Formula & Space group & Case & Functional & Remark & Energy of substitution [eV] \\
\hline
TiAu4 & C2/m & Cu_Au center, 1 in 24 & DFT (PBEsol) & - & 0.20 \\
2H-SiC & P63mc & N_C center, under +1.5% of biaxial strain in the (0001) plane, 1 in 18 & revTPSS & doubtful: it includes the strain energy of another functional's geometry & 0.51 \\
InGaAl2N4 & P-42m & Sn_In center, 1 in 4 & DFT (r2SCAN) & doubtful: it includes the strain energy of another functional's geometry & 1.73 \\
Hf2Ti2C3N & R-3m & Nb_Ti center, 1 in 8 & DFT (PBE) & - & 0.30 \\
W6Re & P-1 & Mo_Re center, 1 in 4 & DFT (r2SCAN) & doubtful: it includes the strain energy of another functional's geometry & -0.25 \\
MgCo2S4 & Fd-3m & P_S center, 1 in 16 & DFT (PBEsol) & - & 1.22 \\
C15 NbCo2 & Fd-3m & Zr substituting for Nb, 1 in 8 & DFT (PBE) & - & -0.45 \\
FeIn2S4 & I41/amd & Se_S center, 1 in 16 & PET-OMat-S (machine-learned potential) & - & 0.22 \\
Cs3TaO8 & I-42m & N_O center (site 1 of 2), 1 in 16 & DFT (PBEsol) & - & 2.62 \\
PbGeO4 & Cmmm & Bi substituting for Pb, 1 in 4 & DFT (PBE) & - & -0.35 \\
WHfSTe3 & P3m1 & Ta_Hf center, 1 in 4 & PET-MAD-S 1.6 (machine-learned potential) & doubtful: it includes the strain energy of another functional's geometry & 1.38 \\
TiP2O7 & Pa-3 & As_P center, 1 in 8 & DFT (PBEsol) & doubtful & 4.58 \\
Li2AuCd & Fm-3m & In_Cd center, 1 in 8 & DFT (r2SCAN) & - & -0.13 \\
NaCl-type CeP & - & O_P center, 1 in 16 & DFT (PBEsol) & - & -2.04 \\
Cd3SeS2 & Imm2 & As_S center, 1 in 10 & MACE-MPA-0+D3(BJ) (machine-learned potential) & - & 1.69 \\
Ba2CuO2Cl & R-3m & Cd_Cu center, 1 in 4 & MACE-MPA-0 (machine-learned potential) & - & 1.16 \\